We ran B2GP-PLYP-D3(BJ)//ωB97X-D3(BJ) on Cl atom elimination from CH$_{2}$ClBr upon gas-phase electron capture to leave the CH$_{2}$Br⁻ anion (remark: not checked against measurements) and found that its thermodynamic threshold (T = 0 K) is 2.49 eV.
When the gas-phase dissociative electron attachment e⁻ + SiPh(OMe) → Si(OMe)⁻ + Ph is calculated with CCSD(T)//ωB97X-D3(BJ) (remark: not checked against measurements), the thermodynamic threshold (T = 0 K) is 3.26 eV.
When the gas-phase dissociative electron attachment e⁻ + MoCp(CO) → Mo(CO)⁻ + Cp is calculated with B2GP-PLYP-D3(BJ)//ωB97X-D3(BJ) (remark: not checked against measurements; a ground state's spin is unsure; spin-contaminated), the thermodynamic threshold (T = 0 K) is 3.79 eV.
We ran B2GP-PLYP-D3(BJ)//ωB97X-D3(BJ) on the gas-phase EI fragmentation MgClBr + e⁻ → [MgCl]⁺ + Br + 2e⁻ (remark: not checked against measurements) and found that its thermodynamic threshold (T = 0 K) is 11.81 eV.